Simulation summary

ordered Mg0.75Cd0.25Te (P-43m), Sc_Mg, alloy with ordered site occupancies | HSE06 (remark: this method missed its lab check on levels) | ZPL (h⁺ capture at q = 0): 2.15 eV | reorganisation energy λ for hole capture by a centre of charge 0: 0.26 eV | mean phonon energy ħω for hole capture at q = 0: 23 meV | Huang–Rhys factor (lower bound) for hole capture in the 0 charge state: 11.4 | crossing-point barrier for nonradiative multiphonon hole capture by the center in charge state 0: 3.46 eV | photoluminescence peak energy for radiative recombination of a valence-band hole with the defect in charge state 0: 1.89 eV
ordered Mg0.5Zn0.5Se (P-4m2), Fe_Mg, alloy with ordered site occupancies | r²SCAN+rVV10 with HSE06 band edges (remark: this method missed its lab check on levels) | no-phonon line energy for electron trapping by the defect in charge state +1: 1.87 eV | reorganisation energy λ for electron capture by a centre of charge +1: 0.27 eV | average vibrational quantum for electron capture by a centre of charge +1: 27 meV | Huang–Rhys factor S (lower bound, electron capture, q = +1): 10.1 | classical barrier for nonradiative electron capture in the +1 charge state: 2.38 eV | emission linewidth at room temperature for electron capture by the +1 charge state: 0.29 eV
ZrSiO4 (zirconium orthosilicate) (I4_1/amd), Li_Si | r²SCAN with HSE06 band edges + a polaron self-interaction correction (remark: an unsure finite-size correction) | no-phonon line energy for electron trapping by the defect in charge state -2: 4.26 eV | reorganisation energy λ for electron capture by a centre of charge -2: 1.51 eV | average vibrational quantum for electron capture by a centre of charge -2: 64 meV | Huang–Rhys factor S (lower bound, electron capture, q = -2): 23.4 | classical barrier for nonradiative electron capture in the -2 charge state: 1.26 eV | emission linewidth at room temperature for electron capture by the -2 charge state: 0.80 eV
ordered Hf0.5Zr0.5O2 (P-1), Ce_Zr, alloy with ordered site occupancies | HSE06 (remark: not checked against measurements) | ZPL (h⁺ capture at q = -1): 3.58 eV | reorganisation energy λ for hole capture by a centre of charge -1: 1.09 eV | mean phonon energy ħω for hole capture at q = -1: 77 meV | Huang–Rhys factor (lower bound) for hole capture in the -1 charge state: 14.3 | crossing-point barrier for nonradiative multiphonon hole capture by the center in charge state -1: 1.41 eV | photoluminescence peak energy for radiative recombination of a valence-band hole with the defect in charge state -1: 2.48 eV
ordered Ga0.25Al0.75P (P-43m), Re_Al, alloy with ordered site occupancies | DD-RSH-CAM | no-phonon line energy for electron trapping by the defect in charge state +1: 1.53 eV | reorganisation energy λ for electron capture by a centre of charge +1: 0.11 eV | emission peak energy for radiative electron capture in charge state +1: 1.41 eV | emission linewidth at room temperature for electron capture by the +1 charge state: 0.18 eV
trigonal LN, Pt_i | r²SCAN with HSE06 band edges (remark: a lower state may be missing; the guest may have taken a host atom's site) | ZPL (h⁺ capture at q = 0): 2.93 eV | reorganisation energy λ for hole capture by a centre of charge 0: 1.05 eV | mean phonon energy ħω for hole capture at q = 0: 48 meV | Huang–Rhys factor (lower bound) for hole capture in the 0 charge state: 21.9 | crossing-point barrier for nonradiative multiphonon hole capture by the center in charge state 0: 0.85 eV | PL FWHM (300 K, hole capture, initial charge 0): 0.62 eV
InAl3P4 (P-43m), K on In's site, an ordered alloy | DD-RSH-CAM | no-phonon line energy for electron trapping by the defect in charge state 0: 1.44 eV | reorganisation energy λ for electron capture by a centre of charge 0: 0.24 eV | average vibrational quantum for electron capture by a centre of charge 0: 26 meV | Huang–Rhys factor S (lower bound, electron capture, q = 0): 9.0 | classical barrier for nonradiative electron capture in the 0 charge state: 1.52 eV | emission peak energy for radiative electron capture in charge state 0: 1.21 eV
Si2CN4 (Aea2), Mn on Si's site | r²SCAN with HSE06 band edges (remark: this method missed its lab check on levels) | ZPL (h⁺ capture at q = -2): 3.39 eV | reorganisation energy λ for hole capture by a centre of charge -2: 0.81 eV | mean phonon energy ħω for hole capture at q = -2: 93 meV | crossing-point barrier for nonradiative multiphonon hole capture by the center in charge state -2: 2.06 eV | PL FWHM (300 K, hole capture, initial charge -2): 0.66 eV
α-calcium fluoride, K_Ca | HSE06 (remark: not checked against measurements) | no-phonon line energy for electron trapping by the defect in charge state 0: 8.37 eV | reorganisation energy λ for electron capture by a centre of charge 0: 3.02 eV | average vibrational quantum for electron capture by a centre of charge 0: 57 meV | Huang–Rhys factor S (lower bound, electron capture, q = 0): 52.6 | classical barrier for nonradiative electron capture in the 0 charge state: 2.37 eV | emission peak energy for radiative electron capture in charge state 0: 5.35 eV
ordered Mg0.125Zn0.875Se (F-43m), Sb_Zn, ordered-alloy cell, site 4b, Se coordination number 4, mean interatomic distance to these Se atoms 2.47 Å | r²SCAN with HSE06 band edges | ZPL (h⁺ capture at q = 0): 1.94 eV | reorganisation energy λ for hole capture by a centre of charge 0: 0.59 eV | mean phonon energy ħω for hole capture at q = 0: 14 meV | Huang–Rhys factor (lower bound) for hole capture in the 0 charge state: 43.6 | crossing-point barrier for nonradiative multiphonon hole capture by the center in charge state 0: 0.77 eV | PL FWHM (300 K, hole capture, initial charge 0): 0.42 eV
rhombohedral LAO (R-3c), Ag_i | r²SCAN with HSE06 band edges (remark: a lower state may be missing) | no-phonon line energy for electron trapping by the defect in charge state +2: 3.51 eV | reorganisation energy λ for electron capture by a centre of charge +2: 1.02 eV | average vibrational quantum for electron capture by a centre of charge +2: 78 meV | Huang–Rhys factor S (lower bound, electron capture, q = +2): 13.1 | classical barrier for nonradiative electron capture in the +2 charge state: 1.52 eV | emission linewidth at room temperature for electron capture by the +2 charge state: 0.70 eV